gas-phase reaction Cu(hfac)2(AsH3) → Cu(hfac)2 + AsH3, hfac: hexafluoroacetylacetonato by PBE0-D3(BJ) → Cu-As distance to the leaving ligand in the reactant 2.951 Å, total Wiberg-Mayer bond order to the leaving ligand 0.09, relaxed force constant of the bond that breaks 11 N/m, Bader charge on the leaving ligand in the reactant 0.07 e, electronic dissociation energy to unrelaxed fragments 32 kJ/mol